Calculated properties

crystal, space group, functional, mean Cu-site bond distance (CN = 6) [Å]
CuV2Te4, "C2/m, #12", DFT (r2SCAN), 2.794